DFT results

LDA on r2SCAN+rVV10 geometries gives a Pca2_1 HfO2 (111) slab in vacuum (6 cation layers) (polar axis c, with 1 × (OH⁻ added on the positive face and H⁺ added on the negative face), doped with 2 N for O and 1 O vacancy per 45 Å² cell, dopants in the outermost cation layer at the polarization's negative face) (remark: not checked against measurements; includes a lasting rearrangement of the host) a solution energy (taking up NH3 and giving off H2O) of 2.462 eV per N.

PBEsol on r2SCAN+rVV10 geometries gives a Pca2_1 Hf0.5Zr0.5O2 (001) slab in vacuum (6 cation layers) (polar axis c, Hf and Zr in alternate planes, 1×2 cell, with 2 × (OH⁻ added on the positive face and H⁺ added on the negative face), doped with 1 N for O and 1 F for O per 53 Å² cell, dopants in the outermost cation layer at the polarization's positive face) (remark: not checked against measurements; includes a lasting rearrangement of the host) a solution energy (taking up HF and NH3 and giving off H2O) of 0.192 eV per N.

one-shot HSE06 on r2SCAN+rVV10 orbitals and geometries gives a free-standing (001) film of 6 cation layers cut from antipolar orthorhombic (Pbca) ZrO2 (indexed on a 10.1 × 5.3 × 5.1 Å cell, bare, doped with 2 N for O and 1 O vacancy per 53 Å² cell, dopants in the outermost cation layer) (remark: not checked against measurements; includes a lasting rearrangement of the host) a solution energy (taking up NH3 and giving off H2O) of 2.302 eV per N.

LDA on r2SCAN+rVV10 geometries gives an unsupported (110) slab of rutile SnO2 (space group P42/mnm) containing 6 cation layers (2×1 cell, bare, doped with 2 N for O and 1 O vacancy per 43 Å² cell, dopants in the middle layers) (remark: not checked against measurements) a solution energy (taking up NH3 and giving off H2O) of 2.853 eV per N and a magnitude of the change on doping in the vacuum-level step of 0.02 eV.

r2SCAN on r2SCAN+rVV10 geometries predicts that an unsupported (110) slab of rutile TiO2 (space group P42/mnm) containing 6 cation layers (2×1 cell, bare, doped with 1 N for O and 1 F for O per 38 Å² cell, dopants in the second cation layer) (remark: not checked against measurements) has a solution energy (taking up HF and NH3 and giving off H2O) of 1.601 eV per N and a change on doping in the vacuum-level step (face near the dopants minus far face) of 0.00 eV.